formula & symmetry & case & functional & remark & result \\
\hline
clean TiSi$_{2}$(001) with the C54 structure & - & reaction [C2H3O2]* + Ru(tmm)(CO)3 → [C2H3O2]Ru(tmm)(CO)2* + CO (Ru(tmm)(CO)3 = tricarbonyl(trimethylenemethane)ruthenium) at a full inhibitor layer of acetic acid (bound by AcOH → C2H3O2* + H*; 3.2 per nm²), cell footprint 1.57 nm², gas pressure set to 10 Pa & transition-state theory on r²SCAN+rVV10 & not checked against measurements; the slab has a lower form; with estimated vibrations & Arrhenius activation energy for reaction from the adsorbed state (250 °C) 1.83 eV; log10(ν / s⁻¹) of the reaction out of the adsorbed state at 250 °C 13.1; lg(k/s⁻¹) for the reaction starting from the adsorbed state, 250 °C -4.6; log10 of the back-reaction rate constant in s⁻¹ at 250 °C -2.7; activation energy from the local Arrhenius slope for gaseous product desorption at 250 °C 1.05 eV; log10 of the pre-exponential of the product desorption step in s⁻¹ at 250 °C 15.6 \\
single Ru adatom on bare Ti-terminated TiN(111) & - & - & rev-vdW-DF2 & - & shortest distance to an Ti atom at the transition state of the lowest-barrier hop 2.31 Å; adatom height at the transition state of the easiest hop, relative to the clean surface's outermost atom 1.77 Å; net Bader charge at the saddle point of the lowest-energy hopping path -1.10 e; absolute Hirshfeld spin moment of the adatom at the saddle point of the easiest hop 0.06 Bohr magnetons \\
elementary step CHNH$_{2}$* + * → CNH$_{2}$* + H* on Ru(10-15) & - & - & rev-vdW-DF2 & - & d(C–H) at the transition state for the bond being cleaved 1.45 Å; imaginary frequency of the transition state (magnitude, rigid slab) 605 cm⁻¹; q$_{Bader}$(ads) at the TS -0.50 e; zero-point vibrational energy correction to the forward reaction barrier -0.16 eV \\
underdense amorphous InGaZnO$_{4}$ of density 5.24 g/cm³ & - & O atom (bonded to 1 In and 3 Zn; 3.01 Å from the defect) at an O vacancy holding one H (charge -1; as H on metal; the missing O was bonded to 1 In, 1 Ga and 1 Zn; nearest metals Zn at 1.5 Å, Ga at 1.9 Å, In at 2.2 Å, Zn at 2.7 Å and In at 3.1 Å) & r2SCAN meta-GGA & not checked against measurements; a learned potential made the glass; metals trap two of the electrons, and in HSE06 such forms are almost never as stable as charge +1; without the cell's charged background, about 0.2 eV higher per unit of positive charge; with the core hole its sign may differ & O 1s binding energy shift without final-state effects, relative to the O average in the defect-free film 0.24 eV; initial-state O 1s core-level binding energy shift relative to the same atom in the defect-free structure -0.14 eV \\
gas-phase dissociative ionization e⁻ + Hacnac → CH3C(O)CHC(CH3)NH⁺ (rearranged) + CH3 + 2 e⁻ & - & parent molecule: 4-methylamino-3-penten-2-one & CCSD(T)//ωB97X-D3(BJ) & - & thermodynamic threshold energy at 0 K 10.96 eV \\
amorphous phase of In-Ga-Zn-O with 2:3:1 cation stoichiometry & - & O atom (bonded to 3 Ga at 1.84 to 1.89 Å), quenched, defect-free, sample ID 1 & HSE06 on r²SCAN geometries & such values missed their lab check; a learned potential made the glass & ¹⁷O quadrupole coupling C_Q (eQV_zz/h) 5.64 MHz \\
five-coordinate site of α-AlF$_{3}$(01-12) & - & ligand transfer F* + BCl3 → Cl* + BFCl2, which hands Cl to a top Al atom (originally bonded to 5 F), surface area of 1.92 nm² per cell & r²SCAN+rVV10 & - & ΔZPE of adsorption before reaction 0.03 eV \\
polar orthorhombic (Pca21) HfO$_{2}$ with Nb on 12.5% of the cation sites and N on 6.25% of the anion sites & - & σ = 0, one Hf$_{28}$Nb$_{4}$O$_{60}$N$_{4}$ SQS supercell, coherent polarization reversal with polar/spacer layer exchange & GGA-PBEsol & the same calculation in r2SCAN+rVV10 missed its lab check; real films switch at far lower fields & intrinsic coercive field for forward switching, from the steepest slope of the energy path 15.3 MV/cm; intrinsic E$_{c}$ from the steepest slope of the path (backward) 10.7 MV/cm \\
zincblende Si$_{0.5}$Ge$_{0.5}$ & - & S atom occupying a Si lattice site, chemically ordered alloy, most stable configuration at every charge state & r2SCAN meta-GGA & not checked against measurements & ε(+1/0) − E$_{v}$ 0.47 eV; d(E$_{T}$ − E$_{V}$)/dp, +1/0 level -1 meV/GPa; pressure coefficient of the energy separation from the (+1/0) level up to the CBM -17 meV/GPa \\
(101)-oriented α-cristobalite SiO$_{2}$ with a single-silanol surface concentration of 4.9 × 10¹⁴ cm⁻² & - & F atom (in F3Ge; bonded to Ge; one of 3 alike) of reacted GeF4 (split into F3GeHO (with OH from the slab, with no bond to the surface) and F (on Si)), surface concentration Γ = 0.61 nm⁻² & r²SCAN ΔSCF on r²SCAN+rVV10 geometries & its lab check passed, but had no case like this; other products may be lower & F 1s XPS binding energy referred to the vacuum level of the surface before adsorption and calibrated to a single measured peak 692.23 eV \\
wurtzite-structure GaN with 8.33% of its cation sites occupied by La & - & (0001) epitaxial film, -1% biaxial strain, alloy modeled by one Ga$_{44}$La$_{4}$N$_{48}$ SQS & r²SCAN+rVV10 & - & density ρ 6.283 g/cm³; effective polar phonon wavenumber perpendicular to c 513 cm⁻¹; effective polar phonon frequency along c 484 cm⁻¹ \\
NH$_{2}$ on pristine cubic (bixbyite) Y$_{2}$O$_{3}$(111) & - & molecular adsorption, coverage 0.52 nm⁻² & rev-vdW-DF2//r²SCAN+rVV10 & not checked against measurements & ΔE$_{ads}$ (negative means binding) -1.19 eV \\
tetragonal (P42/nmc) ZrO$_{2}$ doped with 3.12 at.% Ce (cation basis) & - & cell and ions relaxed to zero stress, single Zr$_{31}$CeO$_{64}$ SQS cell & r²SCAN+rVV10 & this method missed its lab check & mean static k value at fixed strain 48.1; ε$_{min}$^S (static, smallest principal value) 18.8; intermediate principal clamped static permittivity ε^S 62.3; largest principal low-frequency dielectric constant, clamped (fixed strain) 63.3 \\
zinc-blende InP & F-43m & Bi on P's site, neutral, 1e20 defects/cm³ & PBEsol (partly with r²SCAN force constants) + T-matrix and Boltzmann transport & the same calculation in r2SCAN missed its lab check & lattice thermal conductivity at 300 K with a boundary scattering length of 20 nm 3.49 W/mK; lattice thermal conductivity at 300 K with a boundary scattering length of 100 nm 7.02 W/mK; lattice thermal conductivity at 300 K with a boundary scattering length of 1000 nm 12.0 W/mK \\
interstitial H near the monoclinic HfO$_{2}$(001)/amorphous SiO$_{2}$ interface & - & 0.9 Å from interface 1 in a-SiO$_{2}$, bonded to 1 O for q = +1 and to 1 Si for q = -1 & HSE06 hybrid DFT & one site in one model; a metastable level; the H stays a proton, with its electrons on the stack's own atoms; this method missed its lab check & (0/-1) charge transition level above the VBM of monoclinic HfO$_{2}$ 2.77 eV; depth of the 0/-1 charge transition level (CTL) below the CB edge of monoclinic HfO$_{2}$ 2.91 eV; (0/-1) charge transition level above the a-SiO$_{2}$ VBM 3.31 eV; (0/-1) charge transition level below the CBM of amorphous SiO$_{2}$ 4.16 eV \\
the gas-phase dissociative electron attachment e⁻ + HfI(NMe2)3 → Hf(NMe2)3⁻ + I & - & - & ωB97M-V//ωB97X-D3(BJ) & not checked against measurements & thermodynamic threshold energy at 0 K 4.14 eV \\
wurtzite aluminum nitride & - & pair made of a Ge atom occupying an Al lattice site and a missing N atom, q = 0 & r2SCAN meta-GGA & such values missed their lab check, which had only other elements & Al 2p ΔBE (initial state, defective minus perfect crystal, 2-atom average at 2.3 Å from the defect center) 0.43 eV; initial-state Al 2p BE shift vs. pristine bulk (one atom, 2.4 Å from defect center) 0.41 eV; Al 2p ΔBE (initial state, defective minus perfect crystal, 2-atom average at 3.2 Å from the defect center) 0.07 eV; initial-state Al 2p BE shift vs. pristine bulk (one atom, 4.0 Å from defect center) -0.02 eV \\
magnesium-doped InAs (F-43m) with a dopant concentration of 6.6×10²⁰ atoms/cm³ (3.7% of the indium replaced) & - & regular array of uncharged dopant atoms, r2SCAN+rVV10-optimized cell of the undoped host, spin-orbit effects omitted & r2SCAN meta-GGA & not checked against measurements & distance of E$_{F}$ below the VB edge (undoped host, equal number of holes, jellium countercharge) 0.203 eV \\
C (carbon) & Fd-3m, cubic & substitutional Ni atom, +1 charge state with 1 unpaired e⁻ & HSE06 hybrid DFT & rough, as its spin state depends on the k-points & d$_{NN}$(Ni–C) 1.75 Å; 2nd to 4th shortest Ni–C interatomic distance 1.75 Å \\
O vacancy with 2 added H atoms near the amorphous Al$_{2}$O$_{3}$/amorphous SiO$_{2}$ interface & - & 2.1 Å deep in a-Al$_{2}$O$_{3}$, measured from interface 1 & HSE06 hybrid DFT & one site in one model; an unsure charge correction; a lower structure may be missing; not checked against measurements & E$_{bind}$(2 H) referenced to free atoms, positive for binding, q = +2 for both initial and final states 4.22 eV; binding energy of 2 H relative to free atoms (positive = bound), with the Fermi level at midgap of amorphous Al$_{2}$O$_{3}$ 4.22 eV \\
near-interfacial V_O in an amorphous HfO$_{2}$/Al$_{2}$O$_{3}$ bilayer, both layers amorphous & - & site with 1 Al and 2 Hf neighbors in amorphous Al$_{2}$O$_{3}$, 0.3 Å away from interface 2, electron chemical potential at the a-HfO$_{2}$ VBM, with respect to O$_{2}$ molecules & HISS & one site in one model; the defect moves or rebonds away from this site; not converged with the cell's size; a lower structure may be missing; not checked against measurements & formation energy for a defect charge of +2 -4.31 eV \\
reaction Cu(cyclo[CH2CH2CHCHCH2CHCHCH])(hfac)* → Cu(hfac)* + cyclo[CH2CH2CHCHCH2CHCHCH]* on Al-terminated θ-CuAl2(001) & - & hfac: hexafluoroacetylacetonate & harmonic transition-state theory on rev-vdW-DF2 & this method missed its lab check on barriers; a pose with a barely broken bond is lower; the saddle has no imaginary mode on a rigid slab; further bonds break past the saddle & log10 of the forward rate coefficient in s⁻¹ at 200 °C 0.6; log10 of the forward rate coefficient in s⁻¹ at 300 °C 2.8; log10 of the forward rate coefficient in s⁻¹ at 400 °C 4.4 \\
FE KNbO$_{3}$ (tetragonal, P4mm, (001) orientation) between the Co-terminated faces of two CoAl(001) electrodes shorted together & - & 17-cation-layer film, NbO$_{2}$ termination, CsCl-structured CoAl strained to the film lattice, abrupt monodomain model, polarization pointing from the first layer to the last & r²SCAN+rVV10 & not checked against measurements & mean cation Bader charge q$_{Bader}$ in cation plane 13 2.86 e; mean cation Bader charge q$_{Bader}$ in cation plane 14 0.83 e; mean cation Bader charge q$_{Bader}$ in cation plane 15 2.85 e; mean cation Bader charge q$_{Bader}$ in cation plane 16 0.83 e; mean cation Bader charge q$_{Bader}$ in cation plane 17 2.38 e \\
bare Cu(111) surface & - & reaction Mo(cht)(CO)3 → C10H7MoO3* + H* (by C-H scission; Mo(cht)(CO)3 = tricarbonyl(cycloheptatriene)molybdenum), cell footprint 0.88 nm², gas pressure set to 10 Pa & transition-state theory on r²SCAN+rVV10 & this method missed its lab check on sticking probabilities; assumes that the H is carried off; crowded by its periodic images; the adsorbed molecule has a nearly broken bond & log10 of the site-normalised net rate (s⁻¹) at 150 °C, parallel reactions not considered 4.2; log10 of the site-normalised net rate (s⁻¹) at 250 °C, parallel reactions not considered 4.1; log10 of the site-normalised net rate (s⁻¹) at 350 °C, parallel reactions not considered 4.1; log10 of the site-normalised net rate (s⁻¹) at 450 °C, parallel reactions not considered 4.0 \\